Computed values

Task: estimate the r2SCAN+U result for Nb1 O4 V1 (C2/c).
Answer: average vanadium spin moment with its induced spin polarisation included 2 Bohr magnetons

Task: estimate the DFT-r2SCAN result for Cr2 Ir3 Mg1 (P4/mmm).
Answer: average chromium spin moment with its induced spin polarisation included 2.15 Bohr magnetons

Q: What does r2SCAN+U+rVV10 give for Cl5 Rb2 S1 W1 (I4mm)?
A: The average tungsten spin moment with its induced spin polarisation included is 1 Bohr magnetons.

Task: estimate the DFT-r2SCAN result for Mn4 Mo1 Nb1 (F-43m) (remark: With all its spins parallel, the crystal lies 146 meV per spin above this order in r2SCAN, which is far less than in the model. So its spins don't follow the model, and none of these values can be relied on).
Answer: average manganese spin moment with its induced spin polarisation included 2.79 Bohr magnetons

Task: estimate the r2SCAN+U result for MnCrNbO6 (P42nm).
Answer: average manganese spin moment with its induced spin polarisation included 3 Bohr magnetons and average chromium spin moment with its induced spin polarisation included 3 Bohr magnetons

Task: estimate the r2SCAN+U+rVV10 result for Cl6 Mn1 Na1 Tl2 (I4/m).
Answer: average manganese spin moment with its induced spin polarisation included 4 Bohr magnetons

Q: What does DFT-r2SCAN give for Y3Mg2CrS8 (R-3m)?
A: The average chromium spin moment with its induced spin polarisation included is 3 Bohr magnetons.

Task: estimate the r2SCAN+rVV10 result for Fe1 Fr2 S2 (Ibam).
Answer: average iron spin moment with its induced spin polarisation included 4 Bohr magnetons

Q: What does DFT-r2SCAN give for CaYCo4Ge4 (P4/mmm) (remark: With all its spins parallel, the crystal lies 10 meV per spin above this order in r2SCAN, which is far less than in the model. So its spins don't follow the model, and none of these values can be relied on)?
A: The average cobalt spin moment with its induced spin polarisation included is 0.70 Bohr magnetons.

Task: estimate the DFT-r2SCAN result for Cu6 O8 Y1 (Fm-3m).
Answer: average copper spin moment with its induced spin polarisation included 0.58 Bohr magnetons

Q: What does r2SCAN+U give for cubic RbMnCl3?
A: The average manganese spin moment with its induced spin polarisation included is 5 Bohr magnetons.

Task: estimate the r2SCAN+U result for Eu1 O6 Ta2 (P4/mmm).
Answer: average europium spin moment with its induced spin polarisation included 6.99 Bohr magnetons

Q: What does r2SCAN+U give for La1 Mn1 Nb1 O6 Sr1 (Pc)?
A: The average manganese spin moment with its induced spin polarisation included is 5 Bohr magnetons.

Q: What does DFT-r2SCAN give for La3 O7 W1 (P21/m)?
A: The average tungsten spin moment with its induced spin polarisation included is 0.64 Bohr magnetons.

Task: estimate the r2SCAN+rVV10 result for TlAg2ReBr8 (P2/m).
Answer: average rhenium spin moment with its induced spin polarisation included 2.2 Bohr magnetons

Q: What does r2SCAN+U give for AgZnCo2F8 (Cmmm)?
A: The average silver spin moment with its induced spin polarisation included is 1 Bohr magnetons and the average cobalt spin moment with its induced spin polarisation included is 3 Bohr magnetons.

Task: estimate the DFT-r2SCAN result for RbCrVS3 (P21/m).
Answer: average chromium spin moment with its induced spin polarisation included 3.26 Bohr magnetons and average vanadium spin moment with its induced spin polarisation included 1.57 Bohr magnetons

Q: What does DFT-r2SCAN give for Fe2AlGe (Fm-3m) (remark: With all its spins parallel, the crystal lies 15 meV per spin above this order in r2SCAN, which is far less than in the model. So its spins don't follow the model, and none of these values can be relied on)?
A: The average iron spin moment with its induced spin polarisation included is 0.99 Bohr magnetons.

Q: What does r2SCAN+rVV10 give for Cl6 Cs1 Nb1 Tl1 (C2/c)?
A: The average niobium spin moment with its induced spin polarisation included is 1 Bohr magnetons.

Task: estimate the DFT-r2SCAN result for C12H8MnN2Se3Sn (P-1).
Answer: average manganese spin moment with its induced spin polarisation included 4.96 Bohr magnetons

Q: What does r2SCAN+U+rVV10 give for Br4 Cr1 K2 (P4/mmm)?
A: The average chromium spin moment with its induced spin polarisation included is 4 Bohr magnetons.

Task: estimate the DFT-r2SCAN result for Fe2 Ge1 Si1 Y1 (I4mm).
Answer: average iron spin moment with its induced spin polarisation included 2.56 Bohr magnetons

Q: What does DFT-r2SCAN give for Br2 Cl1 Ru1 (Amm2)?
A: The average ruthenium spin moment with its induced spin polarisation included is 0.31 Bohr magnetons.

Task: estimate the r2SCAN+U result for Cr1 Mg6 O8 (Fm-3m).
Answer: average chromium spin moment with its induced spin polarisation included 2 Bohr magnetons